Calculated properties

Q: What does r2SCAN+rVV10, for the best-conducting or the mean polarisation give for PbGe3 [P-4m2] (remark: above a zero of ε1 at 0.32 eV that is too damped to count)?
A: The energy of the lowest plasmon for the best-conducting or the mean polarisation is 14.75 eV.

Task: estimate the r2SCAN, for the best-conducting or the mean polarisation result for monoclinic BiRe2O6 [C2/c, #15] (remark: above a zero of ε1 at 1.42 eV that is too damped to count).
Answer: energy of the lowest plasmon for the best-conducting or the mean polarisation 11.46 eV

Q: What does r2SCAN, for the best-conducting or the mean polarisation give for hexagonal Sc2ZnN [P6_3/mmc, #194] (remark: above a zero of ε1 at 2.11 eV that is too damped to count)?
A: The energy of the lowest plasmon for the best-conducting or the mean polarisation is 13.33 eV.

Q: What does r2SCAN, for the best-conducting or the mean polarisation give for orthorhombic Rb3Cd4 [Cmcm, #63]?
A: The energy of the lowest plasmon for the best-conducting or the mean polarisation is 6.28 eV.

Task: estimate the r2SCAN+rVV10, for the best-conducting or the mean polarisation result for hexagonal Zr2ZnAl3 [P6_3/mmc, #194] (remark: above a zero of ε1 at 0.78 eV that is too damped to count).
Answer: energy of the lowest plasmon for the best-conducting or the mean polarisation 16.25 eV

Q: What does r2SCAN, for the best-conducting or the mean polarisation give for tetragonal ordered Hf0.8Zr0.2C [I4/m, #87] (remark: above a zero of ε1 at 0.72 eV that is too damped to count)?
A: The energy of the lowest plasmon for the best-conducting or the mean polarisation is 16.34 eV.

Task: estimate the r2SCAN, for the best-conducting or the mean polarisation result for rhombohedral ordered ScSe0.75S0.25 [R-3m, #166].
Answer: energy of the lowest plasmon for the best-conducting or the mean polarisation 2.58 eV

Q: What does r2SCAN, for the best-conducting or the mean polarisation give for Zr6RuO [P-1] (remark: above a zero of ε1 at 1.11 eV that is too damped to count)?
A: The energy of the lowest plasmon for the best-conducting or the mean polarisation is 16.71 eV.

Task: estimate the r2SCAN, for the best-conducting or the mean polarisation result for Zr6CuBi2 [P-62m] (remark: above a zero of ε1 at 0.82 eV that is too damped to count).
Answer: energy of the lowest plasmon for the best-conducting or the mean polarisation 16.54 eV

Task: estimate the r2SCAN, for the best-conducting or the mean polarisation result for phi-Mn3Al10 (remark: above a zero of ε1 at 0.95 eV that is too damped to count).
Answer: energy of the lowest plasmon for the best-conducting or the mean polarisation 17.48 eV

Q: What does r2SCAN, for the best-conducting or the mean polarisation give for orthorhombic ScNiGa3 [Pnma, #62] (remark: above a zero of ε1 at 1.39 eV that is too damped to count)?
A: The energy of the lowest plasmon for the best-conducting or the mean polarisation is 14.83 eV.

Q: What does r2SCAN, for the best-conducting or the mean polarisation give for orthorhombic ErNiAl4 [Cmcm, #63] (remark: above a zero of ε1 at 1.99 eV that is too damped to count)?
A: The energy of the lowest plasmon for the best-conducting or the mean polarisation is 15.90 eV.

Q: What does r2SCAN, for the best-conducting or the mean polarisation give for monoclinic La4Co2Sn5 [C2/m, #12] (remark: above a zero of ε1 at 0.45 eV that is too damped to count)?
A: The energy of the lowest plasmon for the best-conducting or the mean polarisation is 12.97 eV.

Task: estimate the PBEsol, for the best-conducting or the mean polarisation result for Zr5AlSn2 [I4/mcm] (wavelength: 633, thickness: 10) (remark: above a zero of ε1 at 1.71 eV that is too damped to count).
Answer: energy of the lowest plasmon for the best-conducting or the mean polarisation 16.04 eV

Task: estimate the r2SCAN, for the best-conducting or the mean polarisation result for half-Heusler MgPtSb.
Answer: energy of the lowest plasmon for the best-conducting or the mean polarisation 2.15 eV

Q: What does r2SCAN, for the best-conducting or the mean polarisation give for tetragonal Fe5Al2B [I4/mcm, #140] (remark: above a zero of ε1 at 5.12 eV that is too damped to count)?
A: The energy of the lowest plasmon for the best-conducting or the mean polarisation is 19.93 eV.

Task: estimate the r2SCAN+rVV10, for the best-conducting or the mean polarisation result for tetragonal Pd5SnSe2 [I4/mmm, #139] (remark: above a zero of ε1 at 0.54 eV that is too damped to count).
Answer: energy of the lowest plasmon for the best-conducting or the mean polarisation 15.03 eV

Q: What does r2SCAN+rVV10, for the best-conducting or the mean polarisation give for tetragonal TmCu2Ge2 [I4/mmm, #139] (remark: above a zero of ε1 at 0.84 eV that is too damped to count)?
A: The energy of the lowest plasmon for the best-conducting or the mean polarisation is 16.62 eV.

Task: estimate the r2SCAN, for the best-conducting or the mean polarisation result for tetragonal Mg8Pb [I4/mmm, #139].
Answer: energy of the lowest plasmon for the best-conducting or the mean polarisation 11.27 eV

Q: What does r2SCAN, for the best-conducting or the mean polarisation give for cubic LaFe4Sb12 [Im-3, #204] (wavelength: 633, thickness: 10) (remark: above a zero of ε1 at 0.28 eV that is too damped to count)?
A: The energy of the lowest plasmon for the best-conducting or the mean polarisation is 16.12 eV.

Task: estimate the r2SCAN+rVV10, for the best-conducting or the mean polarisation result for SrNi2Sn2 [P4/nmm] (remark: above a zero of ε1 at 3.20 eV that is too damped to count).
Answer: energy of the lowest plasmon for the best-conducting or the mean polarisation 12.70 eV

Task: estimate the r2SCAN, for the best-conducting or the mean polarisation result for orthorhombic Hf3SnN [Cmcm, #63] (remark: above a zero of ε1 at 1.47 eV that is too damped to count).
Answer: energy of the lowest plasmon for the best-conducting or the mean polarisation 17.33 eV

Q: What does r2SCAN, for the best-conducting or the mean polarisation give for Ca2CuGe2 [C2/m] (remark: above a zero of ε1 at 1.15 eV that is too damped to count)?
A: The energy of the lowest plasmon for the best-conducting or the mean polarisation is 14.17 eV.

Task: estimate the PBEsol, for the best-conducting or the mean polarisation result for ZrTa3N4 [Pm-3m] (wavelength: 633, thickness: 10) (remark: above a zero of ε1 at 3.98 eV that is too damped to count).
Answer: energy of the lowest plasmon for the best-conducting or the mean polarisation 18.78 eV